titanium(II) fluoride (Fm3̄m, cubic) by PBE → energy of formation -2.7 eV/atom
Co₄Be₃P (Im3̄m, cubic) by r2SCAN → energy of formation -0.4 eV/atom
K₃Bi₄As₃ (P3̄, trigonal) by PBE → energy of formation -0.3 eV/atom
BaFeO₃ (C2/m, monoclinic) by r²SCAN+U → energy of formation -2.1 eV/atom
Mn₃Fe₂O₂F₈ (P2₁/c, monoclinic) by r²SCAN+U → energy of formation -2.6 eV/atom
Ba₃Nb₂S₈ (R3̄m, rhombohedral) by PBE → energy of formation -1.5 eV/atom
K₄MnOF₄ (P2₁/m, monoclinic) by r2SCAN → energy of formation -2.7 eV/atom
Tl₄HgTe₃ (I4/mcm, tetragonal) by r2SCAN → energy of formation -0.3 eV/atom
Pb3S2I2 (R-3m) by rev-vdW-DF2 → energy of formation -0.6 eV/atom
BaLa₂CoS₅ (I4/mcm, tetragonal) by PBE → energy of formation -1.8 eV/atom
HgZnCrCl₄ (I4̄, tetragonal) by r²SCAN+U → energy of formation -1.1 eV/atom
HfOsP (Pnma, orthorhombic) by r2SCAN → energy of formation -1.0 eV/atom
K2FeO3 (P21/c) by r²SCAN+U → energy of formation -1.6 eV/atom
RbMn2CrO6 (C2/m) by r2SCAN → energy of formation -2.2 eV/atom
LuMg2AlTe5 (P-3m1) by r²SCAN+rVV10 → energy of formation -1.0 eV/atom
TlInI₂ (R3̄m, rhombohedral) by r²SCAN+rVV10 → energy of formation -0.6 eV/atom